Simulation summary

Ga10RhIr3Ba2 (Cm) / PBEsol (remark: doubtful: the cell and its end members may not have kept one structure) / mixing energy relative to BaIr2Ga5 and BaRh2Ga5 in the Immm structure -0.172 meV per atom